{"compound": "alpha-quartz SiO2", "space_group": "#154", "system": "F-N pair (F_i–N_O), M_tot = 1 μ_B at q = +1, M_tot = 0 μ_B at q = 0", "method": "DFT-HSE06", "remark": "such barriers missed their lab check, and real ones can be far lower", "hole capture barrier from Marcus theory (initial charge state 0) [eV]": 0.01}
{"compound": "Si-I", "system": "Na-Au pair (Na_i–Au_Si), net magnetization 0 μB (q = 0), 1 μB (q = -1), metastable geometry for q = 0", "method": "HISS", "remark": "the spin is unsure; a lower electronic state was found; other motions may carry the capture; the carrier changes its orbital on the way; such barriers missed their lab check, and real ones can be far lower", "hole capture barrier from Marcus theory (initial charge state -1) [eV]": 0.61}